When AlH2(CH3) on the Al/Ni-terminated (110) surface of NiAl is calculated with detailed balance with unit sticking on RPBE//rev-vdW-DF2 (remark: the same calculation in rev-vdW-DF2 missed its lab check on binding energies), the log10 of the desorption rate constant in s⁻¹ (200 °C) is 1.2, the log10 of the desorption rate constant in s⁻¹ (300 °C) is 4.0 and the log10 of the desorption rate constant in s⁻¹ (400 °C) is 5.9.
We ran PBE0-D3(BJ) on the gas-phase reaction Si(SiH3)(NMe2)3 → Si(NMe2)3 + SiH3 and found that its bond dissociation enthalpy at 298 K is 313.5 kJ/mol and its reaction entropy at 298 K and 1 bar is 170 J/(mol K).
We ran r2SCAN-D4//PBE0-D3(BJ) on the gas-phase reaction AsCl3 + H2O → AsCl2(OH) + HCl (remark: not checked against measurements) and found that its reaction enthalpy at 298 K is 15.5 kJ/mol.
When the gas-phase dissociative ionization e⁻ + ZnCl(NEt2) → ZnCl + NEt2⁺ (rearranged) + 2 e⁻ is calculated with PBE0-D3(BJ)//ωB97X-D3(BJ) (remark: not checked against measurements), the thermochemical threshold energy at 0 K is 7.98 eV.
When the reaction IrH(PF3)4(g) + 10 Al(CH3)2Cl(g) + 13 H2(g) → IrAl(s) + 5 Al(CH3)Cl2(g) + 4 AlF3(g) + 15 CH4(g) + 4 PH3(g) is calculated with rev-vdW-DF2 (remark: this method missed its lab check, putting depositions too far uphill), the electronic reaction energy is -18.25 eV, the reaction free energy with each gas at 1 bar (200 °C) is -19.02 eV, the reaction free energy with each gas at 1 bar (300 °C) is -19.41 eV and the reaction free energy with each gas at 1 bar (400 °C) is -19.74 eV.
We ran r2SCAN+rVV10 on the reaction HfCl4 → HfCl3* + Cl* (opening one of the surface's Si-O bonds) on a-SiO2 (4.1 Si-CH3/nm²) (surface cell area 1.45 nm²) (remark: not checked against measurements; may include the release of crowding strain; one patch of a glass that a learned potential made; the slab may have a lower form) and found that its reaction energy (from the separated reactants to the adsorbed products) is -1.33 eV.
When a shorted capacitor of wurtzite Al0.67Sc0.33N (0001) between Al(111) electrodes (8 cation planes thick, ordered alloy with zigzag chains of the rarer cation, fcc Al strained to fit the film, abrupt single-domain model, with 1 N removed and 1 O added for each outermost cation at its top interface) is calculated with PBEsol with a finer k-mesh on r2SCAN+rVV10 geometries (remark: not checked against measurements; an electrode reconstructed), the energy difference between the polarities (polarized up minus down) is 0.24 J/m².
We ran PBE0-D3(BJ)//ωB97X-D3(BJ) on gaseous Mo(OAc)2 (name: bis(acetato)molybdenum) (remark: not checked against measurements) and found that its vertical ionization energy is 8.04 eV, its adiabatic ionization energy is 7.23 eV and its vertical electron affinity is 0.12 eV.
We ran DFT (r2SCAN) on He_{i} diffusion in tantalum nitride [P-6m2] (highest TS for [001] diffusion, He coordination: 3 Ta + 3 N) and found that its vibrational energy ħω of He in the fixed host (lower of two modes across the path) is 97 meV and its vibrational energy ħω of He in the fixed host (higher of two modes across the path) is 97 meV.
When the splitting of CHCHC* into CHC* and CH* on the tetragonal WSi2(112) surface with silicon as the outermost layer is calculated with rev-vdW-DF2 (remark: a much lower path may exist), the C-C distance in the transition state (breaking bond) is 2.10 Å, the magnitude of the transition state's imaginary frequency (rigid slab) is 485 cm-1, the net Bader charge on the adsorbate in the transition state is -3.09 e and the zero-point correction to the forward barrier is -0.10 eV.
When the gas-phase reaction [ZnMe(OAc)]2 → 2 ZnMe(OAc) is calculated with a collision-limit estimate on CCSD(T)//PBE0-D3(BJ) (remark: not checked against measurements), the log10 of an upper bound on the high-pressure rate constant in s⁻¹ (200 °C) is 8.7, the log10 of an upper bound on the high-pressure rate constant in s⁻¹ (300 °C) is 10.5 and the log10 of an upper bound on the high-pressure rate constant in s⁻¹ (400 °C) is 11.7.
When La at Hf's lattice site in an m-HfO2(010) stack between TiN(001) electrodes (2.8 Å from the outer electrode plane, interface 1, nearest neighbours 7 O, 9.4×10¹³ per cm²) is calculated with LAK (remark: one site in one model; not checked against measurements), the formation energy at the electrode's Fermi level (against double hcp La and hcp Hf) is 0.11 eV.
When ring-C6 adsorbed on Al-terminated RuAl(100) (ring-C6: a ring of bare carbon atoms) is calculated with rev-vdW-DF2, the net Bader charge on the adsorbate is -2.99 e, the work function change on adsorption (one adsorbate per 1.07 nm²) is 0.82 eV and the highest harmonic wavenumber of the adsorbate is 1755 cm-1.
We ran B3LYP-D4/C-PCM with no outer waters on [Sn(OH)6]2− in water (singlet state, octahedral geometry) and found that its highest harmonic wavenumber is 3801 cm-1.
When SiH2(NMe2)2 adsorbed on β-Si3N4(0001) with 6.0 NH2 and 6.0 NH per nm² (intact molecule, surface coverage 0.67 nm^-2) is calculated with r2SCAN+rVV10, the shortest nonbonded distance from adsorbate H to surface H is 2.30 Å.
We ran RPBE//r2SCAN+rVV10 on the reaction O-H* + Hf(NMe2)4 → O-Hf(NMe2)3* + HNMe2 (first ligand exchange) on amorphous InGaZnO4 with 6.9 OH/nm² (1.16 nm² supercell) (remark: r2SCAN+rVV10 missed its lab check on barriers; a barrierless path may exist; a higher saddle may lie on the way; a lower path may exist; one patch of a glass that a learned potential made) and found that its transition-state energy (relative to the separated reactants) is 0.70 eV, its reverse barrier (from the adsorbed products) is 0.88 eV and its overall barrier (largest rise from any state to a later one, desorption included) is 1.48 eV.